Simulation summary

The reaction Mo(cht)(CO)3 → C10H7MoO3* + H* (by C-H scission, on the surface's metal atoms; Mo(cht)(CO)3 = tricarbonyl(cycloheptatriene)molybdenum) at a full inhibitor layer of pyridine (bound by pyridine → C5H4N* + ½ H2; 4.5 per nm²), less one molecule per cell, on clean TiN(100) (surface cell area 1.78 nm², p = 10 Pa) was studied in transition-state theory on optB88-vdW//r²SCAN+rVV10 (remark: not checked against measurements; its electronic state is in doubt; with estimated vibrations), where its log10 of the first-order rate constant for reaction of the adsorbed species, in s⁻¹, at 250 °C equals -10.5.
TiCl4 adsorbed on a full inhibitor layer of (dimethylamino)trimethylsilane (bound by SiMe3(NMe2) + H* → SiC3H9* + C2H7N; 3.4 per nm²) on OH-terminated amorphous TiO2 (4.1 OH nm⁻²) (1.46 nm² supercell) was studied in transition-state theory on rev-vdW-DF2//r²SCAN+rVV10 (remark: not checked against measurements; one patch of a glass that a learned potential made; with estimated vibrations), where its molecular desorption activation energy from the local Arrhenius slope at 250 °C equals 0.64 eV, its log10 of the rate coefficient for molecular desorption in s⁻¹ at 150 °C equals 10.7 and its log10 of the rate coefficient for molecular desorption in s⁻¹ at 250 °C equals 12.2.
The reaction O-H* + Ru(acac)3 → O-Ru(acac)2* + Hacac (Ru(acac)3 = tris(acetylacetonato)ruthenium) on hydroxylated monoclinic ZrO2(-111) with 4.5 bridging OH nm⁻² (surface cell area 1.33 nm², p = 10 Pa) was studied in transition-state theory on r²SCAN+rVV10 (remark: this method missed its lab check on sticking probabilities; a lower, reacted state exists; crowded by its periodic images), where its Ea(from adsorbed state, 250 °C) in the Arrhenius rate law equals 0.82 eV, its log10 A (s⁻¹), reaction from the adsorbed state, 250 °C equals 12.4, its log10 of the first-order rate constant for reaction of the adsorbed species, in s⁻¹, at 250 °C equals 4.5, its base-10 logarithm of the reverse rate coefficient in s⁻¹ at 250 °C equals 4.3 and its log10 γ (γ = reaction probability per collision) at 250 °C equals -4.1.
The reaction MoCl5 → MoCl4* + Cl* on 0.25 ML O(hcp)/Ru(0001) in the (2×2) phase (1.01 nm² supercell) was studied in r²SCAN+rVV10 (remark: not checked against measurements), where its energy change from isolated reactants to adsorbed products, surface annealed equals -4.85 eV.
The initial uptake of (1-ethyl-1,4-cyclohexadiene)(ethylbenzene)ruthenium with no inhibitor on wurtzite CoO(0001) with 5.7 bridging OH per nm² (a model of cobalt's native oxide) versus amorphous SiO2 with 4.1 OH per nm² (precursor at 10 Pa) was studied in transition-state theory on optB88-vdW//r²SCAN+rVV10 (no better than guessing on published processes) (remark: r2SCAN+rVV10 missed its lab check on sticking probabilities; first steps on ideal surfaces, not a film's selectivity; one patch of a glass that a learned potential made; the limits are for a further step that takes 1 s or no time; the reference surface relaxed to a lower form; the slab has a lower form; this approach missed its lab check on selectivity; this method nearly closes the oxide's gap; uptake on SiO2 is rough; uptake on oxidised Co may be too low), where its lower bound on log₁₀(r_Co,ox/r_SiO2) for oxidized Co at 250 °C equals -4.8, its lower bound on log₁₀(r_Co,ox/r_SiO2) for oxidized Co at 350 °C equals -4.8, its upper bound of the log10 uptake-rate ratio of oxidised Co to SiO2 at 250 °C equals -0.2 and its upper bound of the log10 uptake-rate ratio of oxidised Co to SiO2 at 350 °C equals 1.1.
MoCl5 adsorbed on a full inhibitor layer of aniline (bound by aniline + OH* → C6H6N* + H2O; 4.9 per nm²) on hydroxylated (0001) surface of wurtzite ZnO with 5.6 bridging OH groups per nm² (surface cell area 1.44 nm², p = 10 Pa) was studied in transition-state theory on r²SCAN+rVV10 (remark: not checked against measurements; the adsorbed precursor is ionized, so this holds only at about one per cell; the polar slab has an unscreened field; with estimated vibrations), where its log₁₀ of the equilibrium fractional surface coverage of the undissociated molecule at 400 °C, reactions excluded equals -6.2.
A full inhibitor layer of (dimethylamino)dimethyl(octyl)silane (bound by SiMe2(nOct)(NMe2) + H* → SiC10H23* + C2H7N) on OH-terminated amorphous HfO2 (6.7 OH nm⁻²) (surface cell area 1.19 nm², 2.5 molecules nm⁻²) was studied in r²SCAN+rVV10 (remark: one patch of a glass that a learned potential made; sensitive to the site; this layer may not form), where its HOMO level of the slab relative to vacuum equals -5.61 eV and its vacuum-referenced conduction band minimum (CBM) of the slab equals -1.29 eV.
Within r²SCAN+rVV10, the reaction Mo(PhEt)2 → C16H19Mo* + H* (by C-H scission; Mo(PhEt)2 = bis(ethylbenzene)molybdenum) on amorphous MoO3 with 4.1 OH/nm² (model of the native oxide on Mo) (1.46 nm² supercell) (remark: one patch of a glass that a learned potential made) is found to have a dTS(H–O) of the bond formed in the reaction of 1.00 Å, a dTS(C–Mo) of the bond formed in the reaction of 2.99 Å, a dTS(C–H) of the bond cleaved in the reaction of 1.96 Å and a lower bound for the imaginary normal-mode frequency of the first-order saddle point of 222 cm⁻¹.
Within transition-state theory on rev-vdW-DF2//r²SCAN+rVV10, bis(acetylacetonato)dioxomolybdenum adsorbed on uncovered cubic TaN(100) in a distorted form (surface cell area 1.54 nm², p = 10 Pa) (remark: not checked against measurements; a structure isn't fully relaxed; crowded by its periodic images; its electronic state is in doubt; the adsorbed molecule has a nearly broken bond; the ideal slab's distortion is peculiar to this cell) is found to have a log₁₀ of the equilibrium fractional surface coverage of the undissociated molecule at 250 °C, reactions excluded of 0.0.
Within r²SCAN+rVV10, the reaction MoF6 → MoF4* + F* + F* at a full inhibitor layer of (dimethylamino)trimethylsilane (bound by SiMe3(NMe2) → SiC5H14N* + ½ H2; 2.0 per nm²) on bare Mo(110) surface (1.54 nm² supercell) (remark: not checked against measurements; other bonds change too; the inhibitors move aside, over an unknown barrier) is found to have a transition-state energy referenced to the reactants at infinite separation of -3.53 eV and a reaction energy to the adsorbed products, relative to the separated reactants of -4.44 eV.
Within r²SCAN+rVV10, the reaction Hf(NEtMe)4 → C12H31HfN4* + H* (by C-H scission; Hf(NEtMe)4 = tetrakis(ethylmethylamido)hafnium) at a full inhibitor layer of butanethiol (bound by BuSH → C4H9S* + ½ H2; 6.1 per nm²) on bare W(110) surface (1.48 nm² supercell) (remark: not checked against measurements; from a constrained structure, not a true saddle) is found to have a transition-state energy referenced to the reactants at infinite separation of 5.64 eV, an activation energy from the adsorbed state of 6.23 eV and a TS energy on the inhibited surface relative to that on the uninhibited surface, each at its best site of 9.05 eV.
Within r²SCAN+rVV10, the reaction [C4H9O3P]H* + MoCl5 → [C4H9O3P]MoCl4* + HCl at a full inhibitor layer of butylphosphonic acid (bound by BuPO3H2 → PC4H10O3* + ½ H2; 5.4 per nm²), less one molecule per cell, on bare Co(0001) surface (1.47 nm² supercell) is found to have a TS bond length of the reacting H–Cl pair of 1.37 Å, a TS bond length of the reacting Mo–O pair of 2.12 Å, a TS bond length of the reacting O–H pair of 1.57 Å and a TS bond length of the reacting Mo–Cl pair of 2.55 Å.
Within transition-state theory on r²SCAN+rVV10, the reaction Ge-H* + B2H6 → Ge-B2H5* + H2 on (2×1)-reconstructed Si0.5Ge0.5(100) with each dimer atom capped by one H (surface cell area 1.22 nm², p = 10 Pa) (remark: not checked against measurements; one random arrangement of the alloy; other bonds change too) is found to have a log10 of the product desorption prefactor in s⁻¹ (250 °C) of 11.7 and a log10[k_des(product) (s⁻¹)] at 250 °C of 12.3.
The reaction O-H* + Ru(tmm)(CO)3 → O-Ru(CO)3(tmm·H)* (Ru(tmm)(CO)3 = tricarbonyl(trimethylenemethane)ruthenium) at a full inhibitor layer of aniline (bound by aniline + OH* → C6H6N* + H2O; 4.3 per nm²), less one molecule per cell, on OH-terminated amorphous InGaZnO4 (6.9 OH nm⁻²) (surface cell area 1.16 nm², p = 10 Pa) was studied in transition-state theory on optB88-vdW//r²SCAN+rVV10 (remark: not checked against measurements; one patch of a glass that a learned potential made; the slab has a lower form; with estimated vibrations), where its Ea(from adsorbed state, 250 °C) in the Arrhenius rate law equals 2.02 eV, its log10 of the first-order rate constant for reaction of the adsorbed species, in s⁻¹, at 250 °C equals -6.6 and its log10 of the forward rate per site in s⁻¹ at 250 °C, ignoring the reverse reaction equals -12.4.
Within transition-state theory on rev-vdW-DF2//r²SCAN+rVV10, the reaction N-H* + Hf(NMe2)4 → N-Hf(NMe2)3* + HNMe2 (Hf(NMe2)4 = tetrakis(dimethylamido)hafnium) at a full inhibitor layer of (dimethylamino)trimethylsilane (bound by SiMe3(NMe2) + H* → SiC3H9* + C2H7N; 2.5 per nm²), less one molecule per cell, on amorphous Si2N2O (1.7 NH2/nm², 3.4 OH/nm², 3.4 NH/nm²) (surface cell area 1.18 nm², p = 10 Pa) (remark: not checked against measurements; its edge-sharing tetrahedra may be unusually reactive; one patch of a glass that a learned potential made; the slab has a lower form; with estimated vibrations) is found to have a log10 of the net turnover frequency in s⁻¹ at 150 °C, neglecting competing reactions of -20.2, a log10 of the net turnover frequency in s⁻¹ at 250 °C, neglecting competing reactions of -18.1 and a log10 of the net turnover frequency in s⁻¹ at 350 °C, neglecting competing reactions of -16.6.
Si(NCO)4 adsorbed on a full inhibitor layer of aniline (bound by aniline → C6H6N* + ½ H2; 5.4 per nm²), less one molecule per cell, on bare Cu(111) surface (1.48 nm² supercell) was studied in optB88-vdW//r²SCAN+rVV10 (remark: not checked against measurements), where its E_ads of the molecule (negative = bound) equals -0.61 eV.
Within r²SCAN+rVV10, the reaction Ru(EtCp)* + H2 → RuH(EtCp)* + H* (with that H on an atom that held the fragment) on Cu2O(100) with 5.6 bridging OH per nm² (a model of copper's native oxide), carrying the product of O-H* + Ru(EtCp)(dmpd) → O-Ru(EtCp)* + Hdmpd (1.43 nm² cell) (remark: the precursor's own reaction is doubtful) is found to have a qB(reacting O, TS) from Bader charge analysis of -1.06 e and a qB(reacting Ru, TS) from Bader charge analysis of 0.72 e.
HfCl4 adsorbed on a full inhibitor layer of butanethiol (bound by BuSH + OH* → C4H9S* + H2O; 5.8 per nm²), less one molecule per cell, on OH-terminated hexagonal La2O3(0001) at a coverage of 10.0 OH nm⁻² (1.20 nm² supercell) was studied in transition-state theory on ωB97M-V//r²SCAN+rVV10 (remark: not checked against measurements; the slab has a lower form; the surface has many forms, and lower ones may exist; with estimated vibrations), where its molecular desorption activation energy from the local Arrhenius slope at 250 °C equals 0.54 eV, its log10 of the rate coefficient for molecular desorption in s⁻¹ at 150 °C equals 10.0, its log10 of the rate coefficient for molecular desorption in s⁻¹ at 250 °C equals 11.3 and its log10 of the rate coefficient for molecular desorption in s⁻¹ at 350 °C equals 12.1.
Within transition-state theory on rev-vdW-DF2//r²SCAN+rVV10 (no better than guessing on published processes), the initial uptake of bis(acetylacetonato)dicarbonylruthenium with no inhibitor on bare Mo(110) versus amorphous SiO2 with 4.1 OH per nm² (precursor at 10 Pa) (remark: this method missed its lab check on sticking probabilities; first steps on ideal surfaces, not a film's selectivity; one patch of a glass that a learned potential made; the limits are for a further step that takes 1 s or no time; the slab has a lower form; this approach missed its lab check on selectivity; uptake on Mo(110) may be too high; uptake on SiO2 is rough) is found to have a lower bound on log10 of the ratio of uptake rates, Mo(110) to SiO2, at 150 °C of 6.8 and an upper estimate of log10 of the uptake rate on Mo(110) relative to SiO2 at 150 °C of 12.8.
MoO2Cl2 adsorbed on a full inhibitor layer of butanethiol (bound by BuSH → C4H9S* + H*; 4.4 per nm²), less one molecule per cell, on bare NiSi(010), in the setting Pnma, whose b is the shortest axis (1.13 nm² cell, gas at 10 Pa) was studied in transition-state theory on rev-vdW-DF2//r²SCAN+rVV10 (remark: not checked against measurements; it binds more strongly between the inhibitors; the reference layer relaxed to a lower form; the slab has a lower form; with estimated vibrations), where its log₁₀ of the equilibrium fractional surface coverage of the undissociated molecule at 400 °C, reactions excluded equals -9.0.
Within transition-state theory on HSE06-D3(BJ)//r²SCAN+rVV10, the reaction [C6H5N]H* + Ru(EtCp)2 → [C6H5N]Ru(EtCp)* + EtCpH (Ru(EtCp)2 = bis(ethylcyclopentadienyl)ruthenium) at a full inhibitor layer of aniline (bound by aniline → C6H6N* + H*; 1.4 per nm²) on dried a-SiO2 substrate with strained Si exposed at the surface and free OH at 1.4 groups/nm² (surface cell area 1.45 nm², p = 10 Pa) (remark: not checked against measurements; one patch of a glass that a learned potential made; the slab has a lower form; with estimated vibrations) is found to have a log10 of the net turnover frequency in s⁻¹ at 150 °C, neglecting competing reactions of -29.1, a log10 of the net turnover frequency in s⁻¹ at 250 °C, neglecting competing reactions of -24.2 and a log10 of the net turnover frequency in s⁻¹ at 350 °C, neglecting competing reactions of -20.8.
Within HSE06-D3(BJ)//r²SCAN+rVV10, the reaction Mo(cht)(CO)2* + H2 → Mo(cht)(CO)(H2)* + CO on Si(100)-(2×1), with one H on each dimer atom, carrying the product of Mo(cht)(CO)3 → Mo(cht)(CO)2* + CO (1.18 nm² supercell) (remark: not checked against measurements) is found to have a reaction energy to the adsorbed products, relative to the separated reactants of 0.96 eV, a reaction energy from the separated reactants to the separated products of 1.16 eV and a byproduct desorption energy, E_des of 0.20 eV.
The reaction aniline → NHPh* + H* (by N-H scission) on clean CoSi2(111) terminated by a Si-Co-Si trilayer (1.10 nm² supercell) was studied in RPBE//r²SCAN+rVV10 (remark: r2SCAN+rVV10 missed its lab check on barriers), where its activation energy from the adsorbed state equals 1.02 eV and its transition-state energy referenced to the reactants at infinite separation equals 0.97 eV.
Within transition-state theory on optB88-vdW//r²SCAN+rVV10, the reaction RuEt(CO)2* + H2 → RuH(CO)2* + C2H6 on wurtzite CoO(0001) with 5.7 bridging OH per nm² (a model of cobalt's native oxide), carrying the product of O-H* + RuCpEt(CO)2 → O-RuEt(CO)2* + CpH (1.40 nm² cell, gas at 10 Pa) (remark: not checked against measurements; a higher saddle may lie on the way; this method nearly closes the oxide's gap) is found to have an Ea(from adsorbed state, 250 °C) in the Arrhenius rate law of 0.97 eV, a log10 of the first-order rate constant for reaction of the adsorbed species, in s⁻¹, at 250 °C of 1.2, a base-10 logarithm of the reverse rate coefficient in s⁻¹ at 250 °C of -4.3 and a log10 γ (γ = reaction probability per collision) at 250 °C of -11.9.